DFT results

At the PBE+U level, cubic CaNb$_{2}$O$_{6}$ (space group Fm$\bar{3}$m) shows a conduction-band effective mass of 0.38 m0. At the DFT-PBEsol level, rhombohedral LaBiO$_{3}$ (space group R3c) (+2% uniaxial strain parallel to [0001]) shows a strain energy per atom of 0.738 meV per atom and a tension-positive uniaxial stress of 0.895 GPa. At the DFT-PBEsol level, a two-dimensional (2D) nanosheet of ordered GeS$_{0.5}$Se$_{0.25}$Te$_{0.25}$ (remark: doubtful) shows an electron affinity of 3.4 eV. At the DFT (LDA) level, a two-dimensional (2D) nanosheet of GeSb$_{2}$Se$_{4}$ (uniaxially strained in-plane by +1%, normal to a shortest lattice vector) (remark: doubtful) shows an electron affinity of 4.9 eV. At the r2SCAN+rVV10 level, tetragonal K$_{2}$Na$_{2}$OI$_{2}$ (space group I4/mmm) (strained +3.6% in shear between [100] and [001]) shows a calculated electronic band gap of 1.9 eV. At the DFT-PBE level, TiMo3CN3 (space group P3m1) shows a cell length a of 2.881 Å, a c of 11.34 Å, a ρ of 7.939 g/cm^3 and an average nearest-neighbor distance of 2.151 Å. According to GFN1-xTB (tight binding), orthorhombic ordered Sn$_{0.5}$Ge$_{0.25}$Si$_{0.25}$ (space group Pmm2) (-0.5% uniaxial strain parallel to [001]) has a strain energy per atom of 0.072 meV per atom and a tension-positive uniaxial stress of -0.206 GPa. At the PBE+U level, orthorhombic Na$_{2}$EuIn$_{4}$ (space group Cmcm) shows a magnetic moment of 0.0 μB/atom.